DFT-r2SCAN gives ZrVCSi [P-3m1] (keeping the TiVCSi lattice) a density of states within about 0.2 eV of the Fermi level of 0.376 states/eV per atom. WC gives PtPdCu6 [P4/mmm] (on the lattice of PtNiCu6) a density of states within about 0.2 eV of the Fermi level of 0.417 states/eV per atom. optB86b-vdW predicts that BaIrSiO6 [P312] (uniaxially strained by +2% along [11-20]) has a density of states within about 0.2 eV of the Fermi level of 0.644 states/eV per atom, a spin polarisation near the Fermi level of 27.72 % and a largest spin moment on one atom of 0.771 μB. SCAN gives L12 Al3Y a density of states within about 0.2 eV of the Fermi level of 0.292 states/eV per atom and a mean Fermi velocity of 8.352 10⁵ m/s. DFT-HSE06 gives CuAl7 [Pmmm] (remark: doubtful) a density of states within about 0.2 eV of the Fermi level of 0.289 states/eV per atom. DFT-r2SCAN predicts that Sr2Co2GaGe (strontium cobalt gallium germanide) [P4mm] (remark: doubtful: it relaxed to a cell whose proportions differ from the given one's by over 8%) has a density of states within about 0.2 eV of the Fermi level of 0.706 states/eV per atom. DFT-HSE06 gives Y2PdAg [Amm2] a density of states within about 0.2 eV of the Fermi level of 0.508 states/eV per atom and a mean Fermi velocity of 5.183 10⁵ m/s. TPSS predicts that Mo6GaSi (molybdenum gallium silicide) [Pm-3] has a density of states within about 0.2 eV of the Fermi level of 0.503 states/eV per atom. WC predicts that VNb6In [Pm-3] has a density of states within about 0.2 eV of the Fermi level of 1.054 states/eV per atom. MS0 predicts that MgPd3Ag2 [P-3m1] has a density of states within about 0.2 eV of the Fermi level of 0.204 states/eV per atom. HISS+SOC gives Ta2Cu2Si2AsP [P4mm] (keeping the Zr2Cu2Si2AsP lattice) a density of states within about 0.2 eV of the Fermi level of 0.283 states/eV per atom. r²SCAN+D3(BJ)-ATM gives Zr2GaN [P63/mmc] (on the lattice of Ti2GaN) a density of states within about 0.2 eV of the Fermi level of 0.249 states/eV per atom. mBEEF predicts that intermetallic ZrAuZn4 [P6/mmm] (+1.6% biaxial strain in (11-20), no Poisson relaxation) has a density of states within about 0.2 eV of the Fermi level of 0.397 states/eV per atom. rSCAN gives intermetallic Ir2TiGa [Fm-3m] a density of states within about 0.2 eV of the Fermi level of 1.228 states/eV per atom and a mean Fermi velocity of 1.937 10⁵ m/s. TPSS gives TaPt2 [I4/mmm] a density of states within about 0.2 eV of the Fermi level of 0.412 states/eV per atom and a mean Fermi velocity of 5.094 10⁵ m/s. DFT-r2SCAN predicts that intermetallic InSnBi [F-43m] (keeping the AgSnBi lattice) has a density of states within about 0.2 eV of the Fermi level of 0.541 states/eV per atom and a mean Fermi velocity of 11.92 10⁵ m/s. DFT-r2SCAN gives intermetallic Pt4Ta3Nb [I4/mmm] (keeping the Pt4NbV3 lattice) a density of states within about 0.2 eV of the Fermi level of 0.458 states/eV per atom. DFT-HSE06 gives Ru5Pt3 [P-6m2] a density of states within about 0.2 eV of the Fermi level of 0.859 states/eV per atom. DFT (LDA) predicts that CdSnTe2 (cadmium tin telluride) [R-3m] has a density of states within about 0.2 eV of the Fermi level of 0.187 states/eV per atom. DFT-PBEsol gives intermetallic TiTa2Nb3 [P4/mmm] (uniaxially strained by +3% along [110]) a density of states within about 0.2 eV of the Fermi level of 1.622 states/eV per atom, an energy relative to the unstrained cell of 4.830 meV/atom and a uniaxial stress, positive in tension of 2.896 GPa. DFT-r2SCAN predicts that HfZrN [P3m1] has a density of states within about 0.2 eV of the Fermi level of 0.791 states/eV per atom, a mean Fermi velocity of 2.944 10⁵ m/s, a Drude plasma energy (mean over directions) of 3.974 eV, a Drude plasma energy (in the basal plane) of 3.890 eV, a Drude plasma energy (along c) of 4.137 eV and a resistivity times mean free path, ρλ (mean over directions) of 11.38 10⁻¹⁶ Ω m². DFT-PBEsol gives MoGeP [P4/nmm] a density of states within about 0.2 eV of the Fermi level of 0.748 states/eV per atom. SG4 predicts that PdInSb [Fmmm] has a density of states within about 0.2 eV of the Fermi level of 0.358 states/eV per atom. DFT-PBEsol gives In4NPAs2 [R3m] (+2% uniaxial strain along [1-100], other dimensions held) a density of states within about 0.2 eV of the Fermi level of 0.097 states/eV per atom, an energy relative to the unstrained cell of 2.872 meV/atom and a uniaxial stress, positive in tension of 1.887 GPa.